We ran DFT-HSE06 on Cd<sub>3</sub>Zn<sub>3</sub>SeTe<sub>5</sub> (P3m1, no. 156) (+1% uniaxial strain along [0001]) and found that its lowest optical phonon at the zone centre (negative if imaginary) is 21.70 cm⁻¹.

When Mo2S2SeTe (Cm) is calculated with PET-OMAD-S+D3(BJ) (machine-learned potential) (remark: without LO-TO splitting), the highest zone-center phonon frequency is 426 cm-1.

We ran SCAN0 on In<sub>6</sub>P<sub>3</sub>As<sub>2</sub>Sb (P3m1, no. 156) and found that its theoretical band gap is 0.60 eV.

We ran DFT-r2SCAN on Pb<sub>3</sub>Mg<sub>2</sub>S<sub>3</sub>Se<sub>2</sub> (R3m, no. 160) and found that its formation energy is -0.99 eV/atom.

We ran r2SCAN+rVV10 on MoO<sub>2</sub>Cl<sub>2</sub> (Cc, no. 9) and found that its theoretical smallest direct gap is 2.414 eV.

We ran DFT-PBEsol on Ag<sub>7</sub>Al (Fm-3m, no. 225) (remark: without LO-TO splitting) and found that its highest zone-center phonon frequency is 198 cm-1.

We ran DFT-r2SCAN on SrRh2As2 (I4/mmm) and found that its phonon-limited resistivity at 300 K is 43.3 μΩ cm.

When Co<sub>4</sub>HfNbSi<sub>4</sub> (Cmmm, no. 65) is calculated with PET-OMat-S (machine-learned potential), the formation energy is -0.66 eV/atom.